Simulation summary

Compound, System, Method, Remark, Calculated ΔEg on doping (host-like band edges) [eV]
"Zn2SnO4 (P4122):Ti_Sn 12.5%, 1.5×10²¹ cm⁻³", "neutral dopants in a periodic supercell, undoped r2SCAN lattice parameters, without SOC", TASK on r2SCAN geometries, the same calculation in HSE06 missed its lab check; other states lie between the host-like edges, 0.172
β-Ga2O3 (C2/m) with Bi on 1.67% of the Ga sites (6.3×10²⁰ cm⁻³), "periodic array of neutral dopants, site beside 6 O, at the undoped r2SCAN lattice, no spin-orbit coupling", r2SCAN meta-GGA, not checked against measurements; other states lie between the host-like edges, 0.183
AlAs (F-43m) with Be on 6.25% of the Al sites (1.4×10²¹ cm⁻³), "periodic array of neutral dopants, at the undoped r2SCAN lattice, no spin-orbit coupling", r2SCAN meta-GGA, the same calculation in HSE06 missed its lab check, -0.017
Si3Ge (P-4m2) with Tl on 6.25% of the Ge sites (7.5×10²⁰ cm⁻³), "ordered alloy, periodic array of neutral dopants, at the undoped r2SCAN lattice, no spin-orbit coupling", r2SCAN meta-GGA, the same calculation in HSE06 missed its lab check, -0.149
ZnTe (F-43m) with Br on 6.25% of the Te sites (1.1×10²¹ cm⁻³), "periodic array of neutral dopants, at the undoped r2SCAN+rVV10 lattice, no spin-orbit coupling", r2SCAN meta-GGA, the same calculation in HSE06 missed its lab check, -0.162
InP (F-43m) with N on 3.12% of the P sites (6.1×10²⁰ cm⁻³), "periodic array of neutral dopants, at the undoped r2SCAN+rVV10 lattice, no spin-orbit coupling", r2SCAN meta-GGA, the same calculation in HSE06 missed its lab check, -0.375
AlAs (F-43m) with 6.25% of the Al atoms replaced by Si (1.4×10²¹ cm⁻³), "neutral dopants in a periodic supercell, undoped r2SCAN lattice parameters, without SOC", HSE06 on r2SCAN geometries, this method missed its lab check, -0.066
BAs (F-43m) with Te on 3.12% of the As sites (1.1×10²¹ cm⁻³), "periodic array of neutral dopants, at the undoped r2SCAN lattice, no spin-orbit coupling", TASK on r2SCAN geometries, the same calculation in HSE06 missed its lab check, -0.053